YSc2In2N5 in Imm2 was studied in r2SCAN, where its a equals 3.298 Å, its b lattice parameter equals 4.679 Å, its c-axis lattice parameter equals 16.33 Å, its theoretical density equals 6.306 g/cc and its avg. NN distance r_NN equals 2.284 Å. Measurements on Ba0.5Sr0.5TiO3 (alloy, Pm-3m) find an optical gap of 3.05 eV (film, spin-coated at 5500 rpm on Si(100), annealed 850 C, reflectance Tauc plot). Within HISS, BST 50/50 (BaSrTi2O6) in R3m is found to have a calculated bandgap energy of 4.3 eV. Ba2ZnPBi in Cmc21 was studied in PET-OMat-S (machine-learned potential), where its V/N equals 34 Å^3/atom. In3Al2As5 in R-3m was studied in r2SCAN, where its theoretical density equals 6.091 g/cc, its avg. NN distance r_NN equals 2.720 Å, its a equals 3.908 Å, its c-axis lattice parameter equals 47.81 Å and its mean distance d_avg of the 6 nearest atoms from the As site equals 2.765 Å. Within PBEsol, LuCr4Cu3O12 in Im-3 is found to have an E_f of -1.8 eV atom⁻¹. Ba2SrIrO6 in Fm-3m was studied in SevenNet-l3i5 (machine-learned potential), where its E_f equals -2.0 eV atom⁻¹. Within r2SCAN, LiHfRhSn in F-43m is found to have a reciprocal of the direction-averaged inverse hole effective mass of 0.557 m₀, an arithmetic mean of the Voigt and Reuss shear moduli of 73.11 GPa, a polycrystalline Young's modulus (Hill) of 186.9 GPa, an elastic stiffness c11 of 202.7 GPa and an elastic stiffness c12 of 109.2 GPa. Within vdW-DF-C09, AgTeS2 in Pmn21 (at 1 GPa) is found to have an electronic density of states near the Fermi level (within about 0.2 eV) of 0.222 states/eV per atom. Within r2SCAN, Y3Pd4As4 in Immm (at the lattice parameters of Y3Co4As4) is found to have an electronic density of states near the Fermi level (within about 0.4 eV) of 0.347 states/eV per atom. Zr3As4 in I-43d was studied in BLYP, where its electronic density of states near the Fermi level (within about 0.4 eV) equals 0.252 states/eV per atom. Hg2Zn2S3Se in R3m was studied in HSE06, where its calculated bandgap energy equals 1.2 eV. As measured, GeTe (amorphous) has an optical gap of 0.7 eV (amorphous). germanium(II) telluride (GeTe) in I4/mmm was studied in LAK, where its calculated bandgap energy equals 0.0 eV.